Q: What does r2SCAN+rVV10 give for CsHgSbCl6 (P312)?
A: The formation energy relative to the convex hull is 76 meV atom⁻¹, the energy of cohesion is 2.61 eV atom⁻¹, the theoretical density is 3.53 g cm⁻³ and the formation energy per atom including spin-orbit coupling is -1.251 eV atom⁻¹.

Q: What does r2SCAN+rVV10 give for C10H8CaF4O6 (C2/c)?
A: The formation energy relative to the convex hull is 318 meV atom⁻¹, the energy of cohesion is 5.01 eV atom⁻¹ and the theoretical density is 1.66 g cm⁻³.